r2SCAN molecular dynamics predicts that the recoil ejection of SiH from the surface of Si–H-terminated 4H-SiC(0001) (one H on each outermost Si) (kick 25° from the outward normal at a random open azimuth to the group SiH as a whole, which has 3 Si-C bonds to the surface and whose Si lies 1.49 Å below the highest atom, 0.98 nm² cell at 0 K, one trajectory after a recoil of 14.91 eV) has a force pulling the SiH back (at 83.75 fs) of 0.38 eV/Å and a force pulling the SiH back (at 103.76 fs) of 0.06 eV/Å.